According to transition-state theory on r²SCAN+rVV10, an inhibitor layer of pyridine (bound by pyridine → pyridine*) on amorphous SiO2 surface bearing 4.1 OH groups per nm² (inhibitor coverage 0.7 nm⁻² (molecules), 1.45 nm² cell) (remark: this method missed its lab check on layers' densities and losses; one patch of a glass that a learned potential made; the slab has a lower form; this layer may not form) has a log10[k_des,mol (s⁻¹)] at 150 °C of 3.8, a log10[k_des,mol (s⁻¹)] at 250 °C of 6.3, a log10[k_des,mol (s⁻¹)] at 350 °C of 7.9 and a log10[k_des,mol (s⁻¹)] at 450 °C of 9.1.